Calculated properties

Within DFT (r2SCAN), tin on the Al sublattice at the Σ3 (112)[1-10] symmetric tilt grain boundary in NiAl with the CsCl structure (2.49 solutes per nm² of boundary) is found to have a minimum Sn-Ni distance of 2.54 angstrom, a minimum Sn-Al distance of 2.96 angstrom, a Bader charge of the Sn solute of 0.14 e and a segregation-induced normal expansion of the grain boundary, relative to the undecorated boundary of 0.10 angstrom.